Simulation summary

At the r2SCAN+SOC level, hexagonal Hf4C2SbTe (space group P-6m2, hexagonal) shows a mean density of states in a window of roughly ±0.4 eV centred on EF of 0.308 states/eV per atom. According to PBEsol+U, a zirconium atom occupying an americium lattice site in RbAmCO₅ (space group #194) (16.7% Zr) (remark: doubtful) has a mean density of states in a window of roughly ±0.4 eV centred on EF of 0.070 states/eV per atom and a spin polarization near the Fermi level of 95.79 %. At the HSE level, Se replacing S (Se_S) in hexagonal Y4SnN2S (space group P-6m2, hexagonal) (1-in-4 replacement) shows a mean density of states in a window of roughly ±0.4 eV centred on EF of 0.282 states/eV per atom. At the GGA-PBEsol level, Ga replacing Sn (Ga_Sn) in trigonal Ca3Al4Sn2 (space group P31m, trigonal) (1-in-6 replacement) shows a mean density of states in a window of roughly ±0.4 eV centred on EF of 0.340 states/eV per atom. At the GGA-PBEsol level, a neutral native Se interstitial (Se_i) in monoclinic Y6CSe5 (space group C2/m, monoclinic) (cell size N_atoms = 36) shows a mean density of states in a window of roughly ±0.4 eV centred on EF of 0.355 states/eV per atom. According to LDA, rhombohedral Ti3Cr3Si2 (space group R32, rhombohedral) has a mean density of states in a window of roughly ±0.4 eV centred on EF of 1.198 states/eV per atom. According to r²SCAN, tetragonal TiMo5Al2 (space group P-4m2, tetragonal) has a mean density of states in a window of roughly ±0.4 eV centred on EF of 0.598 states/eV per atom. According to r2SCAN+SOC, ZrTi2Al5 (space group C2/m) has a mean density of states in a window of roughly ±0.4 eV centred on EF of 0.483 states/eV per atom. At the HSE level, Sn replacing Al (Sn_Al) in monoclinic Ag5Al (space group Cm, monoclinic) (1-in-6 replacement) shows a mean density of states in a window of roughly ±0.4 eV centred on EF of 0.223 states/eV per atom. According to HISS, hexagonal Mg3Y3CuSi2 (space group P-62m, hexagonal) has a mean density of states in a window of roughly ±0.4 eV centred on EF of 0.241 states/eV per atom. According to r²SCAN, a neutral La-on-Ru antisite (La_Ru) in monoclinic La2Ru2Zn (space group C2/m, monoclinic) (cell size N_atoms = 30) has a mean density of states in a window of roughly ±0.4 eV centred on EF of 0.683 states/eV per atom. At the HSE level, a neutral Pd-site vacancy (V_Pd) in tetragonal Pt6PdSn (space group P4/mmm, tetragonal) (cell size N_atoms = 32) shows a mean density of states in a window of roughly ±0.4 eV centred on EF of 0.727 states/eV per atom. According to mBEEF, tetragonal Co5Se8 (space group I-4m2, tetragonal) has a mean density of states in a window of roughly ±0.4 eV centred on EF of 0.481 states/eV per atom. At the WC level, Pd replacing W (Pd_W) in ω-tungsten diboride (dopant: Pd, 25%) shows a mean density of states in a window of roughly ±0.4 eV centred on EF of 0.241 states/eV per atom. At the optB86b-vdW level, monoclinic YPtSi2 (space group P21/m, monoclinic) shows a mean density of states in a window of roughly ±0.4 eV centred on EF of 0.333 states/eV per atom. At the GGA-PBEsol level, a neutral native Ag interstitial (Ag_i) in hexagonal Au6AgSn (space group P-6m2, hexagonal) (cell size N_atoms = 24) shows a mean density of states in a window of roughly ±0.4 eV centred on EF of 0.273 states/eV per atom. According to HISS, La3CSb (space group Pm-3m) has a mean density of states in a window of roughly ±0.4 eV centred on EF of 0.555 states/eV per atom. According to HSE, Ag replacing Pt (Ag_Pt) in tetragonal RuPtNi2Al4 (space group P4/mmm, tetragonal) (1-in-4 replacement) has a mean density of states in a window of roughly ±0.4 eV centred on EF of 0.294 states/eV per atom. According to GGA-PBEsol, N replacing O (N_O) in rhombohedral Y3ScO (space group R-3m, rhombohedral) (1-in-7 replacement) has a mean density of states in a window of roughly ±0.4 eV centred on EF of 1.149 states/eV per atom. At the r²SCAN level, Pd7AuIn4 (space group Cm) (middle pair) shows a mean density of states in a window of roughly ±0.4 eV centred on EF of 0.323 states/eV per atom. According to vdW-DF-cx, a neutral Ba-on-Na antisite (Ba_Na) (6-fold site) in cubic Na16Ba6N (space group Im-3m, cubic) (cell size N_atoms = 46) has a mean density of states in a window of roughly ±0.4 eV centred on EF of 0.772 states/eV per atom. At the GGA-PBEsol level, tetragonal ZrVCu2Ga4 (space group P4mm, tetragonal) shows a mean density of states in a window of roughly ±0.4 eV centred on EF of 0.549 states/eV per atom. According to GGA-PBEsol, a neutral Fe vacancy in Ta3Nb4Fe (space group P4/mmm) (32-atom cell) has a mean density of states in a window of roughly ±0.4 eV centred on EF of 1.132 states/eV per atom, a spin polarization near the Fermi level of -0.44 % and a largest local magnetic moment (spin contribution) of 1.177 μ_B. According to r2SCAN+SOC, a neutral Pd-on-Sb antisite (Pd_Sb) (8-fold site) in tetragonal CePdSb2 (space group P4/nmm, tetragonal) (cell size N_atoms = 32) (remark: doubtful: the average over energy may be far from the value at the Fermi level itself, and can even change the other way) has a mean density of states in a window of roughly ±0.4 eV centred on EF of 1.653 states/eV per atom.